Simulation summary

| compound | system | method | Zr-F distance at the transition state (a bond that the reaction forms) [Å] | O-H distance at the transition state (a bond that the reaction forms, shorter of two) [Å] | O-H distance at the transition state (a bond that the reaction forms, longer of two) [Å] | scissile F–H bond length in the transition structure [angstrom] | scissile O–H bond length in the transition structure [angstrom] |
|---|---|---|---|---|---|---|---|
| α-cristobalite SiO2(101) slab terminated by 4.9 single Si–OH groups per nm² of surface | etch step (*O)2ZrF2 + HF(g) + H2O(g) → (*O)ZrF3···*OH + H2O(g) (HF adding across the Zr-O back bond, with H2O as the proton's relay; once the site has reacted with 1 HF; Zr in place of the reacting Si atom; the site also has a dative bond to *OH), simulation cell of 1.63 nm² | r2SCAN+rVV10 | 2.02 | 0.99 | 1.36 | 1.68 | 1.11 |